First-principles data

Formula  Space group  Case  Functional  Remark  CQ(¹⁴N) [MHz]
monoclinic HfO₂  P2₁/c  substitutional nitrogen impurity at the oxygen site complexed with a substitutional nitrogen impurity at the oxygen site, charge +1, spin 1/2, on the O site with 3 Hf at a mean 2.08 Å and the O site with 3 Hf at a mean 2.08 Å, about C1 symmetry, nucleus: N with 1 N at 1.36 Å and 3 Hf at 2.19 to 2.20 Å, part of the defect, 1.36 Å from the atom with the most spin  DD-PBE0 on HSE06 geometries  the sign means little, as η is near 1  3.63